DFT results

At the r²SCAN on HSE06 geometries level, silicon-site vanadium complexed with carbon-site phosphorus in 4H-SiC (4H polytype, charge 0, spin 1, on the quasi-cubic site of C and the quasi-cubic site of Si, about C3v symmetry, nucleus: C with 4 Si at 1.87 to 1.89 Å, 4.03 Å from the atom with the most spin, mean of 6 alike) (remark: in a test radical the isotropic part was over 25% off the all-electron value) shows a ¹³C Fermi contact term a of 4.29 MHz and a ¹³C anisotropic hyperfine parameter b (A∥ = a + 2b) of 0.51 MHz.